Simulation summary

At the r²SCAN+rVV10 level, In2P3Cl3F12 (No. 146) shows a calculated density of 2.77 g cm⁻³, an energy relative to competing phases of 121 meV atom⁻¹ and a cohesive energy of the solid of 3.79 eV atom⁻¹.
According to r²SCAN, CdTe2 (No. 205) has a calculated density of 6.48 g cm⁻³, an energy relative to competing phases of 65 meV atom⁻¹ and a cohesive energy of the solid of 2.18 eV atom⁻¹.
At the r²SCAN+rVV10 level, Sb4As2Te3 (No. 164) shows a calculated density of 6.52 g cm⁻³, an energy relative to competing phases of 41 meV atom⁻¹, a cohesive energy of the solid of 2.79 eV atom⁻¹ and a DOS(EF) of 0.03 per eV per atom.
At the r²SCAN level, Ti2NbCdB4 (P3m1) shows a calculated density of 6.27 g cm⁻³, an energy relative to competing phases of 92 meV atom⁻¹, a cohesive energy of the solid of 5.95 eV atom⁻¹ and a DOS(EF) of 0.54 per eV per atom.
At the r²SCAN level, VB4 (No. 58) shows a calculated density of 4.00 g cm⁻³, a cohesive energy of the solid of 6.21 eV atom⁻¹ and a DOS(EF) of 0.31 per eV per atom.
According to GGA-PBEsol, SnAuPtMg2Sb (No. 160) has a calculated density of 8.84 g cm⁻³, an energy relative to competing phases of 2 meV atom⁻¹ and a DOS(EF) of 0.40 per eV per atom.
According to r²SCAN, Sc2GeTe (No. 166) has a calculated density of 5.15 g cm⁻³, an energy relative to competing phases of 20 meV atom⁻¹, a cohesive energy of the solid of 4.73 eV atom⁻¹ and a DOS(EF) of 0.13 per eV per atom.
According to r²SCAN+rVV10, In2GeO2N2 (No. 74) has a calculated density of 7.03 g cm⁻³, an energy relative to competing phases of 169 meV atom⁻¹ and a cohesive energy of the solid of 4.36 eV atom⁻¹.
At the r²SCAN+U level, Ni4ZnO5 (No. 166) shows a calculated density of 6.81 g cm⁻³.
According to r²SCAN+rVV10, Rb2Te2 (Pbam) has a calculated density of 4.57 g cm⁻³, an energy relative to competing phases of 17 meV atom⁻¹ and a cohesive energy of the solid of 2.68 eV atom⁻¹.
At the r²SCAN level, VCo3 (Pm-3m) shows a calculated density of 8.73 g cm⁻³, a cohesive energy of the solid of 4.75 eV atom⁻¹ and a DOS(EF) of 0.658 per eV per atom.
According to GGA-PBEsol, NbScC2 (No. 166) has a calculated density of 5.86 g cm⁻³ and a DOS(EF) of 0.15 per eV per atom.
At the r²SCAN level, NiIrO4 (Cmmm) shows a calculated density of 8.57 g cm⁻³, an energy relative to competing phases of 2 meV atom⁻¹, a cohesive energy of the solid of 4.79 eV atom⁻¹ and a DOS(EF) of 0.25 per eV per atom.
According to PBE0, Cd3Zn17O20 (Pmm2) has a calculated density of 5.88 g cm⁻³ and an energy relative to competing phases of 27 meV atom⁻¹.
As measured, Hf2Si (I4/mcm) has a density of 11.685 g/cm³ (X-ray). According to r²SCAN, Hf2Si (I4/mcm) has a calculated density of 11.50 g cm⁻³, an energy relative to competing phases of -75 meV atom⁻¹, a cohesive energy of the solid of 6.59 eV atom⁻¹ and a DOS(EF) of 0.38 per eV per atom.
According to vdW-DF3-opt2, Li2Na4GeSbS2 (No. 139) has a calculated density of 2.92 g cm⁻³, an energy relative to competing phases of 123 meV atom⁻¹ and a DOS(EF) of 0.22 per eV per atom.